hydroxylated monoclinic ZrO2 (-111) facet with 4.5 μ-OH groups per nm², surface Zr atom (bonded to 6 O, and to F of the adsorbate; 1.5 Å below the adsorbate-free surface's top heavy atom; one of 2 alike) beside reacted ClF3 (split into ClF (on O) and 2 × F (on Zr)), coverage 0.75 per nm² by PBEsol ΔSCF on r2SCAN+rVV10 geometries (remark: its lab check passed, but had no case like this; other products may be lower; less sure for a transition metal in a compound) -> Zr 3d5/2 binding energy shift relative to the substrate peak 0.13 eV